Simulation summary

| crystal | symmetry | theory | mean atomic volume [A^3/atom] |
|---|---|---|---|
| barium platinum oxide Ba$_6$PtO$_5$ | C2/m | r2SCAN | 23 |
| La6Ru2Rh | C2/m | r2SCAN | 31 |
| silver zinc fluoride AgZnF$_5$ | C2/c | r2SCAN | 14 |
| Co$_{28}$Ni intermetallic | I$\bar{4}$3m | r2SCAN | 11 |